polar orthorhombic (Pca21) HfO2 with Ca on 3.12% of the cation sites and Ta on 6.25% of the cation sites, σ = 0, single SQS configuration, Hf29Ta2CaO64 by r²SCAN (remark: not checked against measurements) => lattice constant a 5.250 Å, lattice constant b 5.029 Å, lattice constant c 5.062 Å
polar orthorhombic (Pca21) HfO2 with Ti on 12.5% of the cation sites, (111) film at -2% biaxial strain, one quasi-random Hf28Ti4O64 cell, uniform polarization reversal with oxygen crossing the cation planes, through Pbcm by r²SCAN (remark: not checked against measurements) => switching barrier 129.8 meV per formula unit, energy of the reversed state relative to the start, with the dopants left in place -4.8 meV per formula unit, spontaneous polarization (half the charge switched along c) 68.8 μC/cm²
SiFN(CH3)2_ad → N(CH3)2_ad + SiF_ad on ZrSi2(021) (Si-term., c < a < b) by rev-vdW-DF2 => N-Si distance in the transition state (breaking bond) 2.49 Å, magnitude of the transition state's imaginary frequency (rigid slab) 125 cm-1, net Bader charge on the adsorbate in the transition state -0.87 e, zero-point correction to the forward barrier -0.04 eV
gaseous In(OEt)3, name: triethoxoindium by G0W0@ωB97X-D3(BJ)//ωB97X-D3(BJ) => binding energy of occupied level 1 (counted from the highest, with levels of like energy grouped) 9.9 eV
fluorinated (0001) surface of α-Al2O3 with 15.3 bridging F per nm², recoil ejection of AlF3 from the surface, AlF3 with its shared ligands kicked outward normal to the surface, its Al bonded to 3 surface O atoms and its F atoms making 3 bonds to surface Al, Al 0.84 Å under the uppermost atom, 1.37 nm², 0 K by r²SCAN => mean Bader charge of the O bonded to it (before the kick) -1.66 e
(0001)-oriented wurtzite-phase ZnO, surface-hydroxylated to 5.6 bridging OH groups/nm², surface Zn atom (bonded to 3 O, and to C of the adsorbate; 1.2 Å below the adsorbate-free surface's top heavy atom) beside intact adsorbed acetylacetone (enol), adsorbed at an areal density of 0.92/nm² by r2SCAN ΔSCF on r2SCAN+rVV10 geometries (remark: the slab has an unscreened polarization field; at best metastable, as a reacted form is lower; a bond of the surface opens) => final-state (screening) part of the Zn 2p3/2 shift (relative to the substrate's own line) -0.22 eV
bare Ge(100), with buckled dimers (p(2×2)), C atom (bonded to H and 2 C, and to Ge of the surface) of intact adsorbed MgCp2, coverage 0.78 per nm² by r2SCAN+rVV10 (remark: partly dissociated, with a bond stretched by over 18%) => bond length C-H 1.09 Å, bond length C-C 1.46 Å, bond length C-Ge (to the surface) 2.13 Å, height above the adsorbate-free surface's top heavy atom 1.6 Å
low-cristobalite SiO2(101) (single-silanol coverage: 4.9 nm⁻²), band of the twist of SiH2 bonded to two O (one mode per cell) at the reacting site after the step O-SiH2I* + H2O → O-SiH2(OH)* + HI (earlier: SiH2I2 binds at O-H and loses I as HI), in-plane cell area of 1.6 nm² by r2SCAN+rVV10 (remark: not checked against measurements; the product may have lower forms) => infrared intensity (per cell, field normal to the surface) 2.1 km/mol
IrAl [#221], tungsten-on-iridium substitution by r²SCAN (remark: not checked against measurements; the ideal crystal is unstable in this method; may not be converged with the cell's size) => solution energy (against bulk W and bulk Ir) 2.19 eV
the gas-phase dissociation Ti(NCO)(NMe2)3⁻ → Ti(NCO)(NMe2)2⁻ + NMe2 by ωB97M-V//ωB97X-D3(BJ) (remark: not checked against measurements) => dissociation energy at 0 K 3.55 eV
wurtzite GaN [P63mc], interstitial Si, charge +4 by PBEsol (partly with r2SCAN force constants) + T-matrix (remark: not checked against measurements; the defect's scattering is probably a little low; a charged defect's resonance can depend on the cell's size) => lowest resonant phonon-scattering frequency (sharp or broad, from the scattering phase shifts) 2.7 THz
isolated W adatom on W(110) with 0.25 ML of Mo substituted into the surface layer by RPBE (remark: not checked against measurements; the added element's arrangement is assumed) => hopping diffusion barrier in the easiest direction 0.904 eV
zinc-blende indium(III) phosphide, hydrogen in an interstitial position paired with a sulfur-on-phosphorus substitution, charge 0, C3v symmetry, local vibrational mode: the 4th highest of 4 found about its light atoms, in a phonon gap by r²SCAN (remark: its lab check passed, but had no case like this; the structure may be metastable in r2SCAN) => isotope shift of the harmonic wavenumber (³⁴S in place of ³²S at the defect's S) -3.7 cm-1
the aqueous conversion of [Zr(C6H5O)(OH)(H2O)6]²⁺ (dodecahedral, singlet, ligand bound by 1 phenolic O) to [Zr(C6H5O)(OH)(H2O)4]²⁺ (octahedral, singlet, ligand bound by 1 phenolic O), balanced by liquid water; ligand, in any protonation state: phenolate by ωB97M-V/SMD//B3LYP-D4 with 12 explicit outer waters and a learned potential's vibrations (remark: not checked against measurements; unsure by about 10 kJ/mol) => standard Gibbs energy change at 25 °C 20.0 kJ/mol
silicon dangling bond with two Si neighbors and one O neighbor, near the interface between Si(001) and HfO2, 0.6 Å into the Si from interface 2, the lower (001) face of Si against HfO2, total charge 0, reaction: among the atoms of Si• + HF, a step that breaks Hf-F and O-Hf and forms Si-F by RPBE + transition-state theory with a kT/h prefactor (remark: one path at one site in one model; a more direct path may be much lower; the reactants have a lower arrangement; not checked against measurements) => log10 of the forward rate per second (at 125 °C) 7.0, log10 of the forward rate per second (at 400 °C) 9.6
gas-phase ligand exchange between NbH3F2 and BH3 to form NbH4F and BH2F by collision-limit rate theory on CCSD(T)//ωB97X-D3(BJ) (remark: not checked against measurements; no saddle was found, and the real rate may be far lower; one step's saddle wasn't found in DFT; the pair may be trapped as a complex) => log10 of an upper bound on the rate constant in cm³ molecule⁻¹ s⁻¹ (100 °C, high-pressure limit) -19.9, log10 of an upper bound on the rate constant in cm³ molecule⁻¹ s⁻¹ (200 °C, high-pressure limit) -17.4, log10 of an upper bound on the rate constant in cm³ molecule⁻¹ s⁻¹ (300 °C, high-pressure limit) -15.7, log10 of an upper bound on the rate constant in cm³ molecule⁻¹ s⁻¹ (400 °C, high-pressure limit) -14.5
the gas-phase dissociative electron attachment e⁻ + ScEt2(NH2) → ScEt(NH2)⁻ + C2H5 by r2SCAN-D4//ωB97X-D3(BJ) (remark: not checked against measurements) => thermochemical threshold energy at 0 K 2.17 eV
single Ar atom inserted into amorphous W2N, in one cell, at the most stable site, with nearby atoms W 2.63, N 2.65, N 2.70, N 2.70, N 2.77, N 2.80, N 2.85, W 3.04, W 3.09, W 3.26, W 3.30, W 3.32, W 3.33 Å away, without zero-point energy by RPBE on rescaled r2SCAN geometries (remark: not checked against measurements; a site's energy may be too low, if the glass itself settled; a most stable site has a host atom moved to another place, and a lower one may have been missed; a learned potential made the glass) => solution energy at the most stable site (per atom, from Ar gas) 4.27 eV
the aqueous half-reaction [Cu(H3SiO4)2(H2O)4] + e⁻ ⇌ [Cu(H3SiO4)2]⁻ + 4 H2O, ligand, in any protonation state: silicate by ωB97M-V/C-PCM//B3LYP-D4 with no outer waters and a literature proton hydration energy (remark: the same calculation in ωB97M-V/SMD missed its lab check) => standard reduction potential vs SHE 0.53 V
H⁺ release from [In(C2H3N3)2(H2O)4]³⁺ to form [In(C2H3N3)2(OH)(H2O)3]²⁺ in aqueous solution, ligand, in any protonation state: 1,2,4-triazole by PBE0-D3(BJ)/SMD//B3LYP-D4 with 12 explicit outer waters (remark: the same calculation in ωB97M-V/SMD missed its lab check; the method's mean absolute error on like measurements is 2.2 log units) => pKa at 25 °C 3.4
SiH2I2* dissociation to SiH2I* + I* on the (10-12) face of Si-terminated TaSi2 carrying 3.9 N(CH3)2 per nm², in-plane cell area 1.53 nm² by harmonic transition-state theory on RPBE//rev-vdW-DF2 (remark: an adsorbed state may be short-lived; it may split as it lands; the layer rearranges into a higher form than its reference, and a lower one may exist; only an estimate, as no saddle converged; the reactant is unbound in this method, so this means little) => log10 of the forward rate constant in s⁻¹ (200 °C) -12.5, log10 of the forward rate constant in s⁻¹ (300 °C) -8.2, log10 of the forward rate constant in s⁻¹ (400 °C) -5.2
Si(100)-(2×1), with one H on each dimer atom, then modified (H replaced by I: 5.1 per nm²), recoil ejection of I from the surface, kick along the outward normal to the I atom, which has 1 I-Si bond to the surface and is outermost, 1.18 nm² cell at 0 K by PBEsol on r2SCAN geometries (remark: the same calculation in r2SCAN missed its lab check on differences between elements' cohesive energies) => frozen-atom removal energy (to take neutral I far away with every atom frozen) 3.18 eV
(100)-oriented Si0.5Ge0.5 (2×1 surface reconstruction, termination of 1 H/dimer atom), recoil ejection of H from the surface, H coordinated to 1 Si of the surface, topmost atom 0.08 Å higher, H kicked straight out along the normal, lateral cell area 1.22 nm², 0 K by r²SCAN (remark: not checked against measurements) => frozen-atom removal energy (to take neutral H far away with every atom frozen) 3.51 eV
monolayer of WSe2, one impact of a neutral 50 eV Ar atom, incident along the normal, aimed at a point 0.1 Å from the middle of the widest gap between the top atoms, on a line that passes 1.81 Å from Se at the top and 1.94 Å from Se at the top, slab at 0 K, depths below the host's highest atom, negative above it by r2SCAN molecular dynamics (remark: one trajectory, not a mean) => gain in potential energy (at 0.8 fs) -0.02 eV, gain in potential energy (at 5 fs) 0.11 eV, gain in potential energy (at 9.2 fs) 0.93 eV, gain in potential energy (at 13.5 fs) 4.05 eV, gain in potential energy (at 18 fs) 11.33 eV, gain in potential energy (at 19.9 fs) 14.94 eV
cubic Y2O3 [Ia-3], Al on Y's site, charge -1, spin 1/2, on the Y site with 6 O at a mean 2.28 Å, about C1 symmetry, nucleus: Y with 6 O at 2.22 to 2.47 Å, with the most spin by DD-PBE0 on HSE06 geometries (remark: hardly checked against measurements for such a metal; the orbital term is left out, and may be large; the isotropic part lacks core polarization) => isotropic ⁸⁹Y hyperfine coupling a -60.5 MHz, axial ⁸⁹Y hyperfine coupling b (A∥ = a + 2b) -3.20 MHz
cubic gallium(III) arsenide, hydrogen in an interstitial position paired with a gallium vacancy, net magnetization 2 μB (q = 0), 1 μB (q = -1) by DD-r2SCAN (remark: the spin is unsure; from an extrapolated curve; such values missed their lab check) => relaxation energy (charge 0, from the geometry of charge -1) 0.12 eV, Huang Rhys factor (charge 0, from the geometry of charge -1) 11
amorphous oxide with a metal composition of In:Ga:Zn = 1:4:1, O atom (bonded to 2 In and 2 Ga at 1.85 to 2.20 Å), non-defective cell, melt-quench realization 6 by r²SCAN (remark: such values missed their lab check; a learned potential made the glass) => quadrupole coupling C_Q of ¹⁷O 3.70 MHz, field-gradient asymmetry η 0.44
SnSSe (S-Sn-Se from the bottom) on SnS2 bilayer in AbC BcA stacking, stacking written from the bottom layer up, anion sites capitalized, lattice mismatch fully accommodated by strain by rev-vdW-DF2 (remark: not checked against measurements) => valence band maximum relative to the vacuum above -6.049 eV, conduction band minimum relative to the vacuum above -5.440 eV
amorphous Ga-Zn-O with Ga:Zn = 5:1, Ga atom (bonded to 4 O; 3.80 Å from the defect) at an O vacancy (charge 0; the missing O was bonded to 3 Ga; nearest metals Ga at 1.3 Å, Ga at 1.4 Å, Ga at 3.0 Å, Ga at 3.2 Å and Ga at 3.5 Å) by r²SCAN (remark: such values missed their lab check; a learned potential made the glass; includes a lasting rearrangement of the glass) => quadrupole coupling C_Q of ⁷¹Ga 12.3 MHz, field-gradient asymmetry η 0.59
BH2 adsorbed on Rh(211) with an B precoverage of 10.3 nm⁻², in-plane cell area 1.07 nm² by rev-vdW-DF2 => shortest bond from adsorbate B to surface Rh 2.14 Å, shortest bond from adsorbate H to surface Rh 1.69 Å, longest B-H bond length within the adsorbate 1.39 Å
As on Si's site with added H near the interface of SiO2 on Si0.75Ge0.25(001) strained to Si, distance from interface 1 into the Si0.75Ge0.25: 3.5 Å by HSE (remark: one site in one model; this method missed its lab check) => isotropic As-75 hyperfine coupling of the atom with the most spin (charge state +1) 414.3 MHz
vitreous Nb2O5, reaction Nb-O + HBr → Nb-Br + H-O of one molecule with one Nb-O bond, single representative site in the absence of the molecule, bond length 2.01 Å, bond angle 141° at O, nearest neighbors 5 O for the attacked Nb and 2 Nb for the leaving O by r2SCAN+rVV10 (remark: a learned potential made the glass) => Bader charge of the attacked Nb 2.82 e, Bader charge of the leaving O -1.14 e